Simulation summary

r²SCAN+U predicts that Mn₃OF₅ (space group P-1, triclinic) has a ρλ figure of merit along the worst transport axis of 185 ×10⁻¹⁶ Ω m² and a charge-current spin polarization P_j of 100 %.
r²SCAN+rVV10 predicts that AlGaZnTe₄ (space group I-4, tetragonal) has a Zn 3d electron count per atom (filled states) of 10, a centroid of the occupied Zn 3d PDOS (E_VBM = 0) of -6.85 eV, a Ga 4s electron count per atom (filled states) of 1.2, a centroid of the occupied Ga 4s PDOS (E_VBM = 0) of -6.95 eV, a Ga 4p electron count per atom (filled states) of 1.9 and an Al 3p electron count per atom (filled states) of 1.8.
r²SCAN+rVV10 shifted to the HSE06 gap gives In₂BF₅ (space group Cm, monoclinic) a real part of the refractive index for E ∥ a at 589 nm of 3.49, a RI (λ = 589 nm, ⊥ ab plane) of 1.69 and a refractive index along the b axis at 589 nm of 1.75.
r2SCAN predicts that Cu₈SrP₄ (space group I4/m, tetragonal) has a mean Sr Bader volume of 19.8 Å³, a mean Cu Bader volume of 11.9 Å³ and a mean P Bader volume of 19.6 Å³.
r2SCAN predicts that In₃Pd₂Ir (space group Cmmm, orthorhombic) has an unscreened intraband plasma energy of 5.24 eV, a minimum unscreened plasma energy over polarizations of 4.82 eV, a lowest bulk plasmon energy of 11.66 eV, a localized surface plasmon resonance quality factor −ε_1/ε_2 at 633 nm of 0.18, a solar absorptance of an opaque sample of 38 % and a luminous transmittance of a 10 nm thick film of 43 %.
r2SCAN gives Sc2Co3Pd (space group P63/mmc) a site-projected magnetic moment of Sc of -0.38 Bohr magnetons, a site-projected magnetic moment of Co of 1.65 Bohr magnetons and a site-projected magnetic moment of Pd of 0.03 Bohr magnetons.
r2SCAN gives AlFeCoSe₄ (space group P4₁22, tetragonal) a ΔE_hull of 49 meV per atom, a cohesive energy of 3.85 eV/atom and a density ρ of 5.53 g/cm^3.
r2SCAN gives LaBaGe (space group P4/nmm, tetragonal) a mean Ba Bader volume of 33.4 Å³, a mean La Bader volume of 28.4 Å³ and a mean Ge Bader volume of 44.4 Å³.
r2SCAN gives Al₁₂Au₇Ba₂ (space group P-6, hexagonal) an unscreened intraband plasma energy of 3.55 eV, a minimum unscreened plasma energy over polarizations of 2.65 eV, a lowest bulk plasmon energy of 13.12 eV, a localized surface plasmon resonance quality factor −ε_1/ε_2 at 633 nm of 0.31, a solar absorptance of an opaque sample of 34 % and a luminous transmittance of a 10 nm thick film of 20 %.
r2SCAN gives Zn₆Mo (space group Fm-3m, cubic) a CIE L* of 71, a CIE 1976 a* coordinate of 0.00, a yellowness (b*) of 0.00 and a C* value in CIELAB color space of 0.00.
r2SCAN predicts that Ce₂Li₂Ge₃ (space group Cmcm, orthorhombic) has an average imaginary part of the interband relative permittivity (800–2500 nm) of 18.
HSE06 gives TaMnSr₂O₆ (space group C2/m, monoclinic) a theoretical direct gap E_g^dir of 2.58 eV and a theoretical band gap with SOC of 2.58 eV.